Hf3Si3N8 [P-6] was studied in SevenNet-l3i5 (machine-learned potential), where its ΔE_f equals -1.21 eV per atom.
Within MACE-MPA-0 (machine-learned potential), monoclinic CdPbTe2O6 [Pm, no. 6] is found to have a ΔE_f of -1.22 eV per atom.